First-principles data

| Crystal | Space group | Functional | Remark | ΔEf [eV atom⁻¹] |
|---|---|---|---|---|
| BiInKCs | R3m, rhombohedral | HSE06 | - | -0.23 |
| NbPt3 | Pm-3m | RPA@r²SCAN | - | -0.56 |
| LiTaIrAl | F-43m | optB86b-vdW | - | -0.66 |
| HfCuSi | P63/mmc | RPA@r²SCAN | - | -0.48 |
| Bi2In2Au5Co | P3m1, trigonal | mBEEF | doubtful: it includes the strain energy of another functional's geometry | -0.02 |
| Cd2NiY3 | P-3m1, trigonal | TM | doubtful: it includes the strain energy of another functional's geometry | -0.26 |
| Ga2FeCe | Cmcm, orthorhombic | r2SCAN | - | -0.22 |
| Lu3Sc3P2As3Sb | Cm | PBEsol | - | -1.38 |
| Cd2Sn3S3Se2 | R-3m | MACE-MPA-0 (machine-learned potential) | - | -0.44 |
| ZrCdN2 | P3m1, trigonal | vdW-DF3-opt1 | - | -0.92 |
| sodium tetrafluoroaurate | P4/mmm, tetragonal | HSE06 | doubtful: it includes the strain energy of another functional's geometry | -1.36 |
| Ga5CoLu | P4/mmm, tetragonal | optB88-vdW | doubtful: it includes the strain energy of another functional's geometry | -0.38 |
| Al4PdSc2Ge2 | I4/mmm, tetragonal | r2SCAN | - | -0.64 |
| BAl4N2P3 | I-4m2, tetragonal | rev-vdW-DF2 | doubtful: it includes the strain energy of another functional's geometry | -0.70 |
| Pb2CuAgBa | P4/nmm, tetragonal | HSE06 | - | -0.29 |
| PdCo2Ni | P3m1, trigonal | RPA@PBEsol | doubtful: it includes the strain energy of another functional's geometry | 0.04 |